First-principles data

| formula | space group | case | theory | work function [eV] |
|---|---|---|---|---|
| LaPt2Al(11-24) slab | #194 | - | DFT (r2SCAN) | 3.65 |
| Zr2W3Si | P63/mmc | (0001) surface | DFT (r2SCAN) | 3.65 |
| NaCu4Cd2Ga5 | P4/mbm | (101) surface | DFT (r2SCAN) | 4.05 |
| TiCoCu2(211) slab | #59 | - | DFT (r2SCAN) | 4.33 |
| Hf2Re(011) slab | #63 | - | DFT (r2SCAN) | 3.83 |
| Fe2Co(111) slab | #123 | - | DFT (r2SCAN) | 4.39 |
| Ti4Os5Ge(310) slab | #12 | - | DFT (r2SCAN) | 4.19 |
| PrPt2 | Fd-3m | (311) surface | DFT (r2SCAN) | 3.14 |
| Er6Cu2Al(010) slab | #71 | - | DFT (r2SCAN) | 3.11 |
| NiPt(01-12) slab | #166 | - | DFT (r2SCAN) | 5.15 |
| Y2ScPt7P3(116) slab | #119 | - | DFT (r2SCAN) | 4.37 |
| Sc3CoSb2(100) slab | #62 | - | DFT (r2SCAN) | 3.87 |